UTh3C4 (Cmmm), (201) surface plane
functional: DFT-PBEsol
work function: 2.59 eV